At the LAK on r2SCAN geometries level, a Zn atom (bonded to 4 O and 1 H; to 4 O without the defect; 2.02 Å from the defect) at interstitial H (charge -1; as H on metal; nearest metals Zn at 1.5 Å, Zn at 2.0 Å, Zn at 2.7 Å, Zn at 2.8 Å and Zn at 3.0 Å) in amorphous Ga-Zn-O with Ga:Zn = 1:5 (remark: such values missed their lab check; a learned potential made the glass; usually not the lowest form at this charge; the sign means little, as η is near 1) shows a QCC C_Q for Zn-67 of 9.3 MHz.
According to r2SCAN meta-GGA, a Ga atom (bonded to 4 O; 3.23 Å from the defect) at an O vacancy with one H 3.0 Å away (charge -1; as H on metal; the missing O was bonded to 3 Ga; the metals nearest to the vacant site are Ga at 1.5 Å, Ga at 1.8 Å, Ga at 2.3 Å, Ga at 3.2 Å and Ga at 3.5 Å) in Ga2O3 in the amorphous state (remark: not checked against measurements; a learned potential made the glass; metals trap two of the electrons; without the cell's charged background, about 0.2 eV higher per unit of positive charge; with the core hole its sign may differ) has an initial-state Ga 1s core-level binding energy shift relative to the Ga average in the defect-free film of 0.05 eV and an initial-state gallium 1s core-electron binding energy minus that of the same atom without the defect of 0.28 eV.
According to r2SCAN+rVV10, the AbBcA BaCcB configuration of double-layer In2S3 (α-In2Se3 structure type, outer cations tetrahedral, inner cations octahedral) (compressive normal stress of 1 GPa across the layers, letters run bottom to top, capital letters denote anions) (remark: not checked against measurements; a layer's own planes slip at some shifts, so it may keep its form only by symmetry) has a VBM relative to the vacuum level above (at 0.39 of the way from Γ to K) of -5.563 eV, a projected weight of the highest-energy valence band state on layer 1 from the bottom of 50 %, a projected weight of the highest-energy valence band state on layer 2 from the bottom of 50 %, a CBM at Γ vs. vacuum (top surface) of -4.225 eV, a fraction of the CBM probability density in layer 1 from the bottom of 52 % and a fraction of the CBM probability density in layer 2 from the bottom of 48 %.
According to r2SCAN on r2SCAN+rVV10 geometries, an O atom (bonded to H and O) of intact adsorbed H2O2 on fluorinated m-HfO2(-111) slab with 18.3 F atoms per nm² of surface (surface coverage 0.76 nm⁻²) (remark: the surface is metastable, as it has a lower form; a bond of the surface opens; less sure, as electrons probably drifted into a level that the hole pulls down) has a Bader charge of O with the core hole (hole charge included) of -0.34 e and a core-hole-induced increase in the adsorbate's Bader electron count (overestimates CT) of 0.21.
According to RPBE ΔSCF on r2SCAN+rVV10 geometries, a W atom (bonded to 4 N, and to Ni of the surface) of intact adsorbed W(NtBu)2(NMe2)2 on pristine NiSi(010) in the Pnma setting with b as the smallest lattice parameter (surface coverage 0.44 nm⁻²) (remark: not checked against measurements; the thin slab distorts; the surface is metastable, as it has a lower form; partly dissociated, with a bond stretched by over 18%; less sure for a transition metal in a compound) has a core-level W 4f7/2 binding-energy shift (relative to W bonded to 4 N in gaseous W(NtBu)2(NMe2)2, after adding the adsorbate-free surface's work function) of -0.92 eV.
According to DD-PBE0 on HSE06 geometries, silicon incorporated on the aluminum sublattice neighboring an aluminum vacancy defect in wurtzite aluminum nitride (charge 0, spin 1, about C1 symmetry, nucleus: Al with 4 N at 1.87 to 1.90 Å, 1.87 Å from the atom with the most spin) has an e²qQ/h of ²⁷Al of 3.07 MHz and a spin-up minus spin-down electron count in the atom's Voronoi cell of 0.000 electrons.
At the B3LYP-D4/C-PCM level, the first transition state in the aqueous cleavage of the Si-O bond of SiF3-OTi(OH)3 (a cluster model of a silicate of Ti) by OH⁻ (3 further explicit waters, etchant at 1 mol/L, associative path; at this point: Si-O forms and H transfer) shows a distance between the central Si and the leaving O of 1.625 angstrom, a magnitude of the imaginary wavenumber of 664 cm^-1, a Si-O distance (forming bond) of 1.884 angstrom and an angle between the incoming and leaving groups at the reaction center of 90 deg.
At the r2SCAN+rVV10 level, polar o-ZrO2 with 6.25% of the cations replaced by Na and 4.69% of the O sites left vacant as compensation (fully relaxed, single Zr30Na2O61 SQS) shows a mean strain-clamped static permittivity, electronic plus ionic of 25.1, a κ along the long axis a (static, fixed strain) of 21.9, a clamped static relative permittivity along b of 25.1 and a static dielectric tensor component ε33 at fixed strain, with 3 along the polar axis c of 28.5.
At the ωB97M-V/C-PCM//B3LYP-D4 level, the aqueous cleavage of the Si-O bond of Si-OH at a corner of the cage Si4O6, whose other corners bear H (a cluster model of SiO2) by acid hydrolysis with H3O⁺ (extra explicit waters: 3, etchant: 1 M, mechanism: associative) (remark: this method missed its lab check; the change with temperature is unreliable; probably too high, as the hydronium must stay beside the bond) shows a log10 k (Eyring, per bond, k in s⁻¹, 80 °C, 1 M etchant) of -1.2 and a log10 k (Eyring, per bond, k in s⁻¹, 160 °C, 1 M etchant) of -0.5.
At the RPBE at r2SCAN's lattice level, phosphorus incorporated on the nitrogen sublattice neighboring a native nitrogen interstitial in wurtzite gallium nitride (charge -1, C1 symmetry, local vibrational mode: the 3rd highest of 3 found about its light atoms, shared by the defect's P and N, in a phonon gap) (remark: its lab check passed, but had no case like this) shows a harmonic vibrational frequency of 376 cm^-1.
At the r2SCAN meta-GGA level, Ge substituted for Cu at the (211) twin boundary of θ-phase CuAl2 (1 solute atom per 0.74 nm²) (remark: not checked against measurements) shows a change in Griffith work of interfacial separation per solute atom (Rice-Wang, negative if embrittling), solute at the energetically preferred site on either fracture surface of -1.36 eV, a ΔW_sep (solute at its lowest-energy fracture-surface site) of -0.30 J/m2 and a surface segregation energy from a substitutional site in bulk CuAl2, solute at its most stable site on either fracture surface (negative if bound) of -1.55 eV.
At the r2SCAN+rVV10 on r2SCAN geometries level, the recoil ejection of SiCl(OH) from the surface of α-quartz SiO2(0001) with 9.7 geminal silanols per nm², then OH replaced by Cl at 0.7 per nm² (whole SiCl(OH) group kicked along the outward surface normal, 2 Si–O bonds to the surface, group's Si atom 1.60 Å below the topmost atom, 1.44 nm² cell, 0 K) (remark: not checked against measurements) shows an energy cost of removing a neutral SiCl(OH) group with both fragment and surface held rigid of 11.37 eV.
At the HSE06 hybrid DFT level, an interstitial phosphorus atom in ordered Sc0.125Al0.875N (space group Cm) (ordered alloy, elemental reference states for all atomic chemical potentials) (remark: a lower state may be missing; not converged with the cell's size; not checked against measurements) shows a defect formation energy of the -1 charge state for EF at the valence band edge of 8.85 eV.
According to BEEF-vdW + harmonic transition-state theory on rescaled rev-vdW-DF2 geometries and vibrations, N diffusion toward the bulk at the Mo(100) surface (θ_N = 5.0 nm⁻² (4 atoms/cell), least-bound adatom, IS: lowest on-surface minimum, FS: lowest subsurface minimum at depth ≤ 2.15 Å, rest of the adlayer still adsorbed) (remark: not checked against measurements) has a log10 k (k in s⁻¹) at 200 °C of -13.4, a log10 k (k in s⁻¹) at 300 °C of -8.9 and a log10 k (k in s⁻¹) at 400 °C of -5.7.
At the DFT (PBEsol) level, the band of the Ga-Cl stretch of Cl bonded to Ga (one mode per cell) at the reacting site after the step MoO2Cl2 → MoO2Cl* + Cl* on adsorbate-free GaAs(110) (lateral cell size 1.4 nm²) (remark: the product may have lower forms) shows a d_avg of the bonds involved in the stretching mode of 2.186 angstrom.
According to PBEsol on rescaled r2SCAN geometries, a freestanding [10-10]-oriented nanowire, 0.42 nm in diameter, of titanium (Ti) (space group P6_3/mmc) (4 atoms in one repeat length) has a largest atomic moment, m_max of 1.02 Bohr magnetons and a sum of local magnetic moments per 4-atom cell of 4.08 Bohr magnetons.